Task: estimate the LDA result for yttrium niobium oxide (YNbO4) (No. 12).
Answer: mean electron effective mass 1.18 m_e

Task: estimate the LDA (VWN) result for Ca4P2IBr (No. 10) (remark: doubtful).
Answer: mean electron effective mass 0.46 m_e

Task: estimate the LDA result for LiLuC2O6 (No. 148).
Answer: mean electron effective mass 0.98 m_e

Task: estimate the GGA-PBEsol result for Zn2GeTe4 (I-42m).
Answer: mean electron effective mass 0.40 m_e